DFT results

According to DFT (r2SCAN), WZr2 (Cmmm) has a density of states within about 0.2 eV of the Fermi level of 1.248 states/eV per atom.
According to LDA (VWN), Pd2BaSb2 (P4/mmm) has a density of states within about 0.2 eV of the Fermi level of 0.402 states/eV per atom.
At the DFT (PBE) level, AsTe (Fm-3m) ((111) biaxial strain, ε∥ = +1%, ε⊥ = 0) (remark: doubtful) shows a density of states within about 0.2 eV of the Fermi level of 0.589 states/eV per atom and a mean Fermi velocity of 14.07 10⁵ m/s.
According to WC, fluorite-type NiSi2 has a density of states within about 0.2 eV of the Fermi level of 0.293 states/eV per atom and a mean Fermi velocity of 6.651 10⁵ m/s.
At the MS2 level, GaP (I-4m2) shows a density of states within about 0.2 eV of the Fermi level of 0.317 states/eV per atom, a mean Fermi velocity of 12.26 10⁵ m/s and an energy relative to the zinc blende structure of 490.2 meV/atom.
At the DFT (r2SCAN) level, PdCoFe2 (P4/mmm) (shear strain of +1.5% between the [100] and [001] directions) (remark: doubtful: it relaxed to a cell whose proportions differ from the given one's by over 8%) shows a density of states within about 0.2 eV of the Fermi level of 0.793 states/eV per atom, a mean Fermi velocity of 3.565 10⁵ m/s, a spin polarisation near the Fermi level of -68.14 %, a largest spin moment on one atom of 3.161 μB, an energy relative to the unstrained cell of 0.887 meV/atom and a shear stress of 1.483 GPa.
At the DFT (PBE) level, Cu3Ru (C2/m) (with the lattice vectors of CoCu3) shows a density of states within about 0.2 eV of the Fermi level of 0.515 states/eV per atom and a mean Fermi velocity of 4.139 10⁵ m/s.
According to DFT (PBE), TiZrGe2 (Amm2) (uniaxial strain ε = -1.5% along [100]) has a density of states within about 0.2 eV of the Fermi level of 0.447 states/eV per atom, an energy relative to the unstrained cell of 1.368 meV/atom and a uniaxial stress, positive in tension of -1.475 GPa.
At the DFT (PBE) level, NbSiC2 (P-3m1) shows a density of states within about 0.2 eV of the Fermi level of 0.193 states/eV per atom.
According to DFT (PBEsol), NiNa5SO2 (P4/mmm) (remark: doubtful: the average over energy may be far from the value at the Fermi level itself, and can even change the other way) has a density of states within about 0.2 eV of the Fermi level of 0.611 states/eV per atom.
According to DFT (r2SCAN), VHfN2 (P-6m2) has a density of states within about 0.2 eV of the Fermi level of 0.665 states/eV per atom and a mean Fermi velocity of 3.601 10⁵ m/s.
At the PW91 level, Al2CS (R-3m) shows a density of states within about 0.2 eV of the Fermi level of 0.033 states/eV per atom.
According to revPBE, nickeline (NiAs) (P63/mmc) (at 2.5 GPa) has a density of states within about 0.2 eV of the Fermi level of 0.583 states/eV per atom and a mean Fermi velocity of 5.306 10⁵ m/s.
According to DFT (r2SCAN), NbTaC2 (P-6m2) has a density of states within about 0.2 eV of the Fermi level of 0.426 states/eV per atom and a mean Fermi velocity of 6.221 10⁵ m/s.
According to DFT (PBE), BaSrMgReO6 (F-43m) has a density of states within about 0.2 eV of the Fermi level of 0.391 states/eV per atom, a spin polarisation near the Fermi level of 77.88 % and a largest spin moment on one atom of 0.726 μB.
At the DFT (PBE) level, TaHfN2 (P4/mmm) shows a density of states within about 0.2 eV of the Fermi level of 0.393 states/eV per atom and a mean Fermi velocity of 9.399 10⁵ m/s.